| compound | space group | system | method | remark | result | lab value |
|---|---|---|---|---|---|---|
| Ag2CdZn3AlGaS8 | P1 | - | SevenNet-l3i5 (machine-learned potential) | - | Debye temperature from elastic wave velocities 270.5 K | - |
| ordered GaTe0.25S0.75 | P3m1, No. 156 | (0001) biaxial strain, ε = -0.75% | rVV10 | - | cell volume per atom 24 Å^3/atom | - |
| NiAs-type magnesium selenide | - | - | r²SCAN+D3(BJ) | - | cell volume per atom 20 Å^3/atom | - |
| NaZnBN2 | I-4m2 | - | DFT (PBEsol) | - | cell volume per atom 14 Å^3/atom | - |
| Ca3CoC4 | C2/m, No. 12 | (100) biaxial strain, ε = -0.5% | DFT (PBEsol) | doubtful: the cell may not be fully relaxed; without LO-TO splitting | maximum zone-center phonon frequency (no LO-TO splitting) 1626 1/cm | - |
| Ge4SSe7 | P3m1 | - | rVV10 | - | K_0 36 GPa | - |
| HfIrCu | Cmcm, No. 63 | (010) biaxial strain, ε = -0.75% | r2SCAN meta-GGA | - | cell volume per atom 16 Å^3/atom | - |
| Ga4Al2As3P3 | P3m1, No. 156 | - | DFT (PBEsol) | - | isotropic aggregate V_S 3.273 km/s; Debye temperature from elastic wave velocities 389.7 K | - |
| Mg2SnGeO6 | C2/m | - | rigid-ion Morse (force field) | - | cell volume per atom 10 Å^3/atom | - |
| ordered CrIn0.5Ga0.5O3 | Pm, No. 6 | constrained to the Mo2InGaO6 lattice | DFT (PBEsol) | doubtful: the cells may differ in a second way, such as a distortion that only some of them made, so their differences needn't come from the stated change | lowest zone-center optical phonon frequency (negative if imaginary) 78.79 1/cm | - |
| InGa2PSb2 | I-4m2, No. 119 | - | r2SCAN meta-GGA | doubtful | lattice contribution to the c-axis thermal conductivity at room temperature 7.706 W m-1 K-1 | - |
| Y6InBiCO | F-43m, No. 216 | - | HSE12 | - | calculated electronic band gap 0.0 eV | - |
| BaMg4Sn2Si | P4/mmm, No. 123 | - | DFT (PBEsol) | without LO-TO splitting | maximum zone-center phonon frequency (no LO-TO splitting) 273 1/cm | - |
| Pd3In2 | I4/mmm, No. 139 | constrained to the Pd3Al2 lattice | optB88-vdW | - | mean density of states in a window of roughly ±0.2 eV centred on E_F 0.315 states/eV per atom | - |
| indium(II) telluride | Fm-3m, No. 225 | (111) biaxial strain, ε = -1.2% | TM | - | mean density of states in a window of roughly ±0.2 eV centred on E_F 0.463 states/eV per atom; Fermi-surface average of v_F 9.832 10⁵ m/s; energy relative to the unstrained structure 1.456 meV atom⁻¹; mean in-plane normal stress in the tension-positive convention -0.679 GPa | - |
| YNiAuZn | R3m, No. 160 | (0001) biaxial strain, ε = +1.5% | r²SCAN+SOC | - | mean density of states in a window of roughly ±0.2 eV centred on E_F 0.536 states/eV per atom; Fermi-surface average of v_F 5.388 10⁵ m/s; energy relative to the unstrained structure 4.056 meV atom⁻¹; mean in-plane normal stress in the tension-positive convention 2.342 GPa | - |
| Mg2SiO4 | Fd-3m | - | SCAN+rVV10 | - | ΔH_f -3.2 eV per atom | formation enthalpy = -512 kcal/mol, or -3.17 eV/atom (spinel, 298 K) |
| TaMoN2 | Pmn21, No. 31 | - | rMS-RPBEl | - | ΔH_f -0.3 eV per atom | - |
| ZrZn2Si | P4/mmm, No. 123 | - | PET-OMat-S (machine-learned potential) | - | K_0 98 GPa | - |
| Ag4AuSn | C2, No. 5 | - | MACE-MPA-0 (machine-learned potential) | - | K_0 72 GPa | - |
| VGaF6 | R-3, No. 148 | - | CHGNet 0.3.0 (machine-learned potential) | - | elastic constant C44 44.19 GPa; Poisson's ratio (Voigt–Reuss–Hill average) 0.099; longitudinal wave speed c_L in a polycrystal 3.956 km/s; isotropic aggregate V_S 2.639 km/s; Debye temperature from elastic wave velocities 365.8 K | - |
| CdCu6In | P-6m2 | - | DFT (PBEsol) | - | K_0 132 GPa | - |
| Mg3SOSe | Cc, No. 9 | - | r2SCAN meta-GGA | - | cell volume per atom 19 Å^3/atom | - |
| NaGeP | R3m | - | SevenNet-l3i5+D3(BJ) (machine-learned potential) | - | ΔH_f -0.3 eV per atom | - |
| La2AsSe | Pmmn, No. 59 | - | r2SCAN meta-GGA | - | K_0 71 GPa | - |
| Ti3Mo2Pt | P4/mmm, No. 123 | - | TM | - | mean density of states in a window of roughly ±0.2 eV centred on E_F 1.004 states/eV per atom | - |
| LiScSn2O6 | R3 | - | ωB97X | - | calculated smallest direct gap 9.396 eV | - |
| FrRuF6 | R-3 | - | HISS | - | lowest zone-center optical phonon frequency (negative if imaginary) 16.77 1/cm | - |
| ordered TaW0.5Mo0.5 | P4/mmm, No. 123 | - | optB88-vdW | - | cell volume per atom 17 Å^3/atom | - |
| Ti3NbCN3 | R3m, No. 160 | - | DFT (PBEsol) | - | ΔH_f -1.6 eV per atom | - |
| Mo2W7 | P-3m1, No. 164 | constrained to the Ti2W7 lattice | HSE06 hybrid DFT | - | mean density of states in a window of roughly ±0.2 eV centred on E_F 0.300 states/eV per atom | - |
| W2NbIr | Ama2, No. 40 | - | r2SCAN meta-GGA | - | D_calc 16.94 g/cm3; mean NN distance 2.587 Å; a 5.045 Å; b-axis length 7.146 Å; lattice parameter c 7.101 Å; average W-site bond length (14 nearest neighbors) 2.927 Å | - |